With HSE06 on r²SCAN geometries, we obtain for a Zn atom (bonded to 4 O; 2.99 Å from the defect) at interstitial H (charge +1; as a hydroxyl; nearest metals In at 2.6 Å, In at 2.6 Å, Zn at 2.8 Å, In at 2.8 Å and Zn at 3.0 Å) in InGaZnO$_{4}$ (amorphous, low density, 4.75 g/cm³) (remark: such values missed their lab check; a learned potential made the glass) a quadrupole coupling C_Q of ⁶⁷Zn of 24.7 MHz.